Computed values

Q: What does r2SCAN ΔSCF on r2SCAN+rVV10 geometries give for a C atom (bonded to 2 H and 2 C) of intact adsorbed EtCOOH on bare, unpassivated (110) NiAl (coverage 1.08 per nm²) (remark: not checked against measurements)?
A: The initial-state part of the C 1s shift (relative to C bonded to 2 H and 2 C in gaseous EtCOOH, after adding the adsorbate-free surface's work function) is 1.40 eV.

Task: estimate the r2SCAN ΔSCF on r2SCAN+rVV10 geometries result for a C atom (bonded to 4 F) of intact adsorbed CF4 on hydroxylated monoclinic HfO2(-111), with 2.3 terminal OH and 2.3 bridging OH per nm² (coverage 0.76 per nm²) (remark: not checked against measurements).
Answer: initial-state C 1s chemical shift referenced to C bonded to 4 F atoms in the free CF4 molecule 0.59 eV

Task: estimate the r2SCAN ΔSCF on r2SCAN+rVV10 geometries result for a C atom (in C6H18HfN3; bonded to 3 H and N; one of 6 alike) of the adsorbed product of the step Hf(NMe2)4 → Hf(NMe2)3* + NMe2* on adsorbate-free Al(111) (coverage 0.91 per nm²) (remark: not checked against measurements; the product may have lower forms).
Answer: initial-state C 1s binding-energy shift vs. C bound to 3 H and N in gas-phase TDMAH, after adding the adsorbate-free substrate's work function 0.80 eV

Q: What does r2SCAN ΔSCF on r2SCAN+rVV10 geometries give for a C atom (bonded to 3 H and Pt; C-Pt 2.05 Å) of intact adsorbed Pt(MeCp)Me3 on adsorbate-free Ir(111) (coverage 0.98 per nm²) (remark: not checked against measurements)?
A: The initial-state part of the C 1s shift (relative to C bonded to 3 H and Pt in gaseous Pt(MeCp)Me3, after adding the adsorbate-free surface's work function) is 2.21 eV.

Q: What does PBEsol ΔSCF on HSE06 geometries give for a C atom (bonded to 1 C at 1.57 Å and 3 Si at 1.94 to 1.95 Å; 1.7 Å from the defect's centre; 3.2 Å into the 4H-SiC from the interface at the C face (000-1) of 4H-SiC) at a Si vacancy (charge +1; spin moment 1 μB; 3.9 Å into the 4H-SiC from the interface at the C face (000-1) of 4H-SiC) in a stack of 4H-SiC/SiO2 heterostructure formed on the polar faces (model no. 4) (remark: atoms' shifts narrowly missed their lab check; one small model of the interface; atoms move off their sites)?
A: The C 1s initial-state shift referenced to the same atom without the defect is 1.08 eV and the screening part of the defect-induced C 1s core-level shift (same atom, with vs. without the defect) is -0.09 eV.

Task: estimate the r2SCAN ΔSCF on r2SCAN+rVV10 geometries result for a C atom (bonded to 2 C and N) of intact adsorbed aniline on clean Si(100)-p(2×2) with buckled dimers (coverage 0.85 per nm²) (remark: not checked against measurements).
Answer: initial-state part of the C 1s shift (relative to C bonded to N and 2 C in gaseous aniline) 1.80 eV

Task: estimate the r2SCAN ΔSCF on r2SCAN+rVV10 geometries result for a C atom (in CH3In; bonded to 3 H and In) of reacted InMe3 (split into CH3In (on Ru) and 2 × CH3 (on Ru)) on adsorbate-free Ru(0001) (coverage 0.99 per nm²) (remark: not checked against measurements; other products may be lower).
Answer: initial-state part of the C 1s shift (relative to C bonded to 3 H and In in gaseous InMe3, after adding the adsorbate-free surface's work function) 1.42 eV

Q: What does r2SCAN ΔSCF on r2SCAN+rVV10 geometries give for a C atom (bonded to 3 H and C) of intact adsorbed EtCOOH on adsorbate-free Cu(111) (coverage 1.14 per nm²) (remark: not checked against measurements)?
A: The initial-state part of the C 1s shift (relative to C bonded to 3 H and C in gaseous EtCOOH, after adding the adsorbate-free surface's work function) is 0.99 eV.

Task: estimate the r2SCAN ΔSCF on r2SCAN+rVV10 geometries result for a C atom (in C5HF6O2; bonded to 3 F and C; one of 2 alike) of reacted hexafluoroacetylacetone (enol) (split into C5HF6O2 (on Al) and H (on O)) on bare alpha-Al2O3 (0001) (coverage 0.73 per nm²) (remark: not checked against measurements; other products may be lower).
Answer: initial-state part of the C 1s shift (relative to C bonded to 3 F and C in gaseous Hhfac, 1.32, 1.34, 1.35 and 1.54 Å from its heavy neighbours) 0.18 eV

Q: What does r2SCAN ΔSCF on r2SCAN+rVV10 geometries give for a C atom (bonded to N and 2 C; 4.2 Å above the adsorbate-free surface's top heavy atom) of intact adsorbed benzotriazole on bare, unpassivated (100) TiN (coverage 0.86 per nm²) (remark: not checked against measurements)?
A: The initial-state part of the C 1s shift (relative to C bonded to N and 2 C in gaseous benzotriazole, 1.36, 1.39 and 1.41 Å from its heavy neighbours, after adding the adsorbate-free surface's work function) is -0.10 eV.

Q: What does r2SCAN ΔSCF on r2SCAN+rVV10 geometries give for a C atom (bonded to 3 H and C; one of 4 alike) of intact adsorbed SiH3(NiPr2) on Mo(110), with half a layer of O in threefold hollows (2×1) (coverage 0.89 per nm²) (remark: not checked against measurements; at best metastable, as a reacted form is lower)?
A: The initial-state contribution to the C 1s core-level shift relative to C bonded to 3 H and C in gas-phase SiH3(NiPr2) (work function of the adsorbate-free surface added) is 0.78 eV.

Q: What does r2SCAN ΔSCF on r2SCAN+rVV10 geometries give for a C atom (bonded to 3 H and C) of intact adsorbed EtCOOH on (111)-oriented CoSi2 with a bare surface ending in the atomic planes Si, Co, Si (coverage 0.91 per nm²) (remark: not checked against measurements; at best metastable, as a reacted form is lower)?
A: The initial-state part of the C 1s shift (relative to C bonded to 3 H and C in gaseous EtCOOH, after adding the adsorbate-free surface's work function) is 1.46 eV.

Task: estimate the r2SCAN ΔSCF on r2SCAN+rVV10 geometries result for a C atom (in C10H14IrO4; bonded to H and 2 C; one of 2 alike) of the adsorbed product of the step N-H* + Ir(acac)3 → N-Ir(acac)2* + Hacac on NH2- and NH-covered beta-phase Si3N4(0001) (6.0 and 6.0 per nm², respectively) (coverage 0.67 per nm²) (remark: not checked against measurements; the product may have lower forms).
Answer: initial-state part of the C 1s shift (relative to C bonded to H and 2 C in gaseous Ir(acac)3) 0.08 eV

Q: What does r2SCAN ΔSCF give for the C_{O}–Ga_{i} complex in monoclinic gallium oxide (charge +1, on the Ga site with 4 O at 1.84 to 1.87 Å and the O site with 3 Ga at 1.84 to 1.94 Å, atom: C with 4 Ga at 1.82 to 1.94 Å, part of the defect) (remark: such values missed their lab check)?
A: The initial-state C 1s binding-energy shift with respect to the C interstitial with charge +4 is -8.96 eV.

Task: estimate the r2SCAN ΔSCF on r2SCAN+rVV10 geometries result for a C atom (bonded to 3 H and C; 6.5 Å above the adsorbate-free surface's top heavy atom) of intact adsorbed Si(OEt)4 on adsorbate-free Rh(111) (coverage 1.01 per nm²) (remark: not checked against measurements).
Answer: initial-state part of the C 1s shift (relative to C bonded to 3 H and C in gaseous Si(OEt)4, after adding the adsorbate-free surface's work function) 2.33 eV

Task: estimate the r2SCAN ΔSCF on r2SCAN+rVV10 geometries result for a C atom (in CO2; bonded to 2 O, and to Ge of the surface) of reacted CO2 (inserted into a surface Ge-Si bond) on Si0.5Ge0.5(100) with all dimers as OH–Si–Ge–H, alternating in orientation along the row (coverage 0.82 per nm²) (remark: not checked against measurements; one random arrangement of the alloy; other products may be lower).
Answer: initial-state C 1s chemical shift referenced to C bonded to 2 O atoms in the free CO2 molecule -1.24 eV